D0a NbPt₃ (001) surface
functional: r2SCAN+rVV10
specific surface energy: 2.33 J m⁻²

CeAuGe (202̄3) surface in #186
functional: r2SCAN
specific surface energy: 1.20 J m⁻²

Mg₂SiSe₄ (100) surface in #62
functional: r2SCAN
specific surface energy: 0.33 J m⁻²

Zn₂BeO₃ (100) surface in #44
functional: r2SCAN+rVV10
specific surface energy: 1.25 J m⁻²

2H-CaGe₂ (101̄2) surface
functional: r2SCAN
specific surface energy: 0.87 J m⁻²

Pd₁₃B₂ (100) surface in #2
functional: r2SCAN
specific surface energy: 1.71 J m⁻²

Ag₂Al₂SeS₃ (101) surface in #5
functional: r2SCAN
specific surface energy: 0.57 J m⁻²

Ba₈Sr₇CaBi₈In₈O₄₈ (11̄1) surface in #1
functional: r2SCAN
remark: may be polar
specific surface energy: 1.11 J m⁻²

Zr₄CuAl (111) surface in #97
functional: r2SCAN
specific surface energy: 1.90 J m⁻²

BaWTeO₅F₂ (120) surface in #14
functional: r2SCAN
remark: perhaps lowered by a distortion
specific surface energy: 0.56 J m⁻²

YbB₄ (001) surface in #127
functional: r2SCAN+rVV10
specific surface energy: 2.75 J m⁻²

Mn₂Al₂As (111̄) surface in #12
functional: r2SCAN
specific surface energy: 0.82 J m⁻²